## Si diffusion along the Rh(111)/N-terminated WC-type TaN(0001) coincidence interface, domain-matched at 16:13 surface unit cells, 13.9° twist, TaN carrying strains of 1.5% and 1.5%
RPBE results
remark: the same calculation in r2SCAN missed its lab check; an idealized interface
Si_Rh–V_Rh pair migration barrier along [-101]: 1.69 eV
Si_Rh–V_Rh pair migration barrier along [1-21]: 1.69 eV

## subsurface interstitial O under the Ir(100) surface, 1.7 O atoms/nm², most stable site 2.15 to 4.3 Å deep
r2SCAN+rVV10 on rescaled rev-vdW-DF2 geometries results
remark: the same calculation in rev-vdW-DF2 missed its lab check on pure metals; the real surface reconstructs, unlike this one
reaction energy for H2O(g) → O(absorbed) + H2(g) (negative if exothermic): 4.52 eV
energy difference ΔE with respect to O at the surface adsorption site: 4.10 eV

## Si(100)-(2×1), with one F on each dimer atom, reacted ClF3 (split into Cl (on Si) and 3 × F (on Si)), coverage 0.85 per nm²
r2SCAN on r2SCAN+rVV10 geometries results
remark: other products may be lower
adsorption-induced vacuum level shift ΔE_vac (relative to the surface without adsorbate): -0.07 eV

## free-standing (001) slab of antipolar orthorhombic (Pbca) Hf0.5Zr0.5O2 with 6 cation layers, indexed on a 10.0 × 5.2 × 5.1 Å cell, Hf and Zr in alternate planes, bare, doped with 1 Si for Hf per 53 Å² cell, dopants in the outermost cation layer
r2SCAN on r2SCAN+rVV10 geometries results
remark: not checked against measurements
energy to dissolve Si, consuming low cristobalite and producing monoclinic HfO2: -0.310 eV per Si
doping-induced change in the vacuum level difference (dopant-side surface minus opposite surface): 0.16 eV

## reaction Co(iPr-amd)2* → Co(CH3CH(CH3)NC(CH3)NC(CH3)CH3)(iPr-amd)* + H* on Co/Si-terminated CoSi(100) precovered with 0.6 iPr-amd per nm², 1.56 nm² cell, iPr-amd: N,N'-diisopropylacetamidinate
harmonic transition-state theory on rev-vdW-DF2 results
remark: this method missed its lab check on clean surfaces' barriers; DFT didn't follow the whole path; may be too fast, as any rise to the separated fragments isn't counted
log₁₀ of the reaction probability per gas-surface collision at 300 °C, without blocking by the layer: 0.0

## wurtzite gallium nitride (space group P63mc), Zn_Ga-Al_Ga associate, charge 0, spin 1/2, about C1 symmetry, nucleus: Zn with 4 N at 1.98 to 2.24 Å, part of the defect, 2.24 Å from the atom with the most spin
r2SCAN on HSE06 geometries results
remark: the isotropic part lacks core polarization
⁶⁷Zn isotropic hyperfine interaction A_iso: -32.1 MHz
axial hyperfine parameter b(⁶⁷Zn) (where A∥ = a + 2b): 5.78 MHz

## zinc-blende GaAs (space group F-43m), O on As's site next to Sn on Ga's site, charge 0, atom: As with 3 Ga at 2.43 to 2.44 Å and 1 Sn at 2.67 Å, 2.7 Å from the defect
r2SCAN ΔSCF results
remark: such values missed their lab check; one k-point can split like atoms by about 0.3 eV
As 3d XPS chemical shift relative to the defect-free host: -0.16 eV
As 3d initial-state CLS vs. defect-free bulk: -0.10 eV
final-state contribution to the As 3d core-level shift relative to the perfect crystal: -0.06 eV

## RhAl (space group Pm-3m), In migration by the vacancy mechanism, on Al's site, paired with a vacancy of Al
PBEsol on r2SCAN geometries results
remark: the same calculation in r2SCAN missed its lab check
Q at fixed vacancy concentration: 2.02 eV

## bond scission in adsorbed CH3N(CH3)CH2C(CH3)O yielding CH3N(CH3)CH2C(CH2)O* + H* on the Ni/Si termination of NiSi(010) (Miller indices for b < a < c)
optB88-vdW//rev-vdW-DF2 results
remark: the same calculation in rev-vdW-DF2 missed its lab check
forward activation barrier from the adsorbed reactant: 1.35 eV
E_TS relative to the gas-phase reactant: -1.62 eV

## zincblende zinc telluride, V_Te, minimum-energy configuration at every charge state
r²SCAN results
remark: not checked against measurements
minimum principal component of the elastic dipole tensor for q = 0 (positive = expansive): -9.1 eV
middle principal value of the elastic dipole tensor P_ij at q = 0 (positive = expands the crystal): -2.5 eV
largest principal value of the elastic dipole tensor in charge state 0 (positive for lattice expansion): -1.7 eV

## Ge-N bond breaking by aqueous HCl etchant on surface-oxidized Ge nitride (surface cluster model GeF3-NH2), 3 extra explicit H2O, [preassociated etchant] = 1 M, associative alternative to the lowest-energy path found
ωB97M-V/SMD//B3LYP-D4 results
remark: this method missed its lab check
Δ‡G at 25 °C (greatest increase from the reactants or any preceding local minimum): 85.8 kJ mol⁻¹

## C-type (bixbyite) In2O3(111) without adsorbates, surface In atom (bonded to 4 O, and to 2 F of the adsorbate; 1.0 Å below the adsorbate-free surface's top heavy atom) beside reacted MoF6 (split into F5MoO (with O from the slab, on In) and F (on In)), adsorbed at an areal density of 0.56/nm²
r2SCAN on r2SCAN+rVV10 geometries results
remark: other products may be lower
ground-state QTAIM charge of In: 1.97 e
final-state Bader charge of In, including the core-hole charge: 2.42 e

## vanadium aluminum carbide (space group P63/mmc), nitrogen trapped by the vanadium vacancy, N adjacent to 3 Al and 2 V
PBEsol on rescaled r2SCAN geometries results
remark: not checked against measurements
E_b of interstitial N to the vacancy (no ZPE, E_b > 0 for attraction): 0.14 eV
trapping energy of interstitial nitrogen at the vacancy (positive if trapping is favourable, including r2SCAN zero-point energy): 0.14 eV

## [Sn(C6H4O2)2]²⁻ anion in water, distorted seesaw, singlet, ligand bound by 4 phenolic O; ligand, in any protonation state: catecholate
ωB97M-V/SMD//B3LYP-D4 with no outer waters results
lowest Wiberg bond order from Sn to the ligand's phenolic O: 0.37
highest Wiberg bond order from Sn to the ligand's phenolic O: 0.47

## ZrO2:Ho (18.8 cat%) in the monoclinic P21/c phase with compensating V_O on 4.69% of sites, fully relaxed, single Zr26Ho6O61 SQS
r2SCAN+rVV10 results
average clamped static dielectric constant: 18.7
lowest eigenvalue of the clamped static dielectric tensor: 16.5
middle eigenvalue of the static dielectric tensor at fixed strain: 19.2
greatest principal value of the static relative permittivity tensor at zero strain change: 20.4

## In-Zn-O in the amorphous phase (In:Zn at. ratio 1:2), O atom (bonded to 3 In and 1 Zn at 2.04 to 2.40 Å), melt-quench model no. 4, without defects
r²SCAN results
remark: such values missed their lab check; a learned potential made the glass
¹⁷O quadrupole coupling constant (C_Q): 4.54 MHz
quadrupolar asymmetry parameter η_Q: 0.49